- La3Fe2Sn7 [P2/m], Ba substituting for La (next to 4 Fe and 10 Sn), 1 in 6: HSE06 (remark: doubtful: it includes the strain energy of another functional's geometry) substitution energy 0.5 eV
- RhCu3 [I4/mmm], Li substituting for Cu (site 1 of 2), 1 in 24: PET-OMat-S (machine-learned potential) substitution energy -0.3 eV
- monoclinic calcium selenite [P2_1/c, no. 14], In incorporated on the Se sublattice (In_Se), substituted fraction x = 1/8: PBEsol substitution energy 1.6 eV
- SbSeCl, I incorporated on the Cl sublattice (I_Cl) in a sheet, substituted fraction x = 1/12: r2SCAN substitution energy 0.5 eV
- cubic V6RhSi [Pm-3, no. 200], Ga incorporated on the Si sublattice (Ga_Si), substituted fraction x = 1/4: r2SCAN substitution energy 0.8 eV
- hexagonal niobium diselenide [P-6m2, no. 187], La incorporated on the Nb sublattice (La_Nb) (site 1 of 3), substituted fraction x = 1/12: HSE06+D3(BJ) substitution energy 0.6 eV
- rhombohedral TiSn3S6Se2 [R-3m, no. 166], Cl incorporated on the Se sublattice (Cl_Se), substituted fraction x = 1/4: r2SCAN substitution energy -0.8 eV
- rhombohedral Ga2Al3N4P [R3m, no. 160], C incorporated on the N sublattice (C_N) (site 3 of 4), substituted fraction x = 1/12: PBEsol (remark: doubtful: it relaxed to a cell whose proportions differ from the given one's by over 8%) substitution energy 1.7 eV
- monoclinic In7GaTe4Se4 [Pm, no. 6], S incorporated on the Te sublattice (S_Te) (site 1 of 4), substituted fraction x = 1/8: PET-OMat-S (machine-learned potential) (remark: doubtful: it includes the strain energy of another functional's geometry) substitution energy -0.5 eV
- monoclinic yttrium pyrosilicate [P2_1/m, no. 11], Sn incorporated on the Y sublattice (Sn_Y), substituted fraction x = 1/8: optB88-vdW (remark: doubtful: it includes the strain energy of another functional's geometry) substitution energy 7.7 eV
- kotoite-type Mn3B2O6, F incorporated on the O sublattice (F_O) (site 2 of 2), substituted fraction x = 1/24: HSE06 (remark: not the ground state) substitution energy 2.1 eV
- cubic BaFeO3, Cl incorporated on the O sublattice (Cl_O), substituted fraction x = 1/24: LDA (remark: doubtful: it includes the strain energy of another functional's geometry) substitution energy 2.7 eV
- monoclinic SrSn5Te6 [C2/m, no. 12], Ga incorporated on the Sn sublattice (Ga_Sn) (site 3 of 3), substituted fraction x = 1/15: BEEF-vdW (remark: doubtful: it includes the strain energy of another functional's geometry) substitution energy 0.4 eV
- orthorhombic La2YPt4Ga3 [C222, no. 21], Pb incorporated on the Ga sublattice (Pb_Ga) (8-fold site), substituted fraction x = 1/9: PBEsol substitution energy 0.4 eV
- In4AlP4As [Imm2], Zn substituting for In (site 3 of 4), 1 in 12: SevenNet-l3i5 (machine-learned potential) substitution energy -0.1 eV
- 3R beta-CuCNS, Ge incorporated on the Cu sublattice (Ge_Cu), substituted fraction x = 1/16: HSE06 substitution energy 3.2 eV
- W3MoGe2Si6 [C2/m], Ga substituting for Si (next to 3 Mo, 5 Si and 2 W), 1 in 18: PBEsol substitution energy 0.5 eV
- cubic Mg2AuAg [Fm-3m, no. 225], Cd incorporated on the Au sublattice (Cd_Au), substituted fraction x = 1/16: PBEsol (remark: doubtful) substitution energy 1.1 eV
- tetragonal Zr5Fe2Pd [I4/mcm, no. 140], Ni incorporated on the Fe sublattice (Ni_Fe), substituted fraction x = 1/8: HSE06 substitution energy -1.9 eV
- CrB-type ScSi [Cmcm], Ta substituting for Sc, 1 in 14: r2SCAN+SOC (remark: doubtful: it includes the strain energy of another functional's geometry) substitution energy 1.0 eV
- magnesium oxide, Ga incorporated on the Mg sublattice (Ga_Mg), substituted fraction x = 1/16: r2SCAN substitution energy 5.2 eV
- triclinic Al3As2Sb [P1, no. 1], Sn incorporated on the Al sublattice (Sn_Al) (site 4 of 6), substituted fraction x = 1/12: SevenNet-0 (machine-learned potential) substitution energy 0.8 eV
- orthorhombic rubidium iodate [Pmn2_1, no. 31], P incorporated on the O sublattice (P_O) (2-fold site), substituted fraction x = 1/24: PBEsol substitution energy 4.9 eV
- trigonal LaCuIn [P31m, no. 157], Zn incorporated on the In sublattice (Zn_In), substituted fraction x = 1/9: BEEF-vdW substitution energy 0.4 eV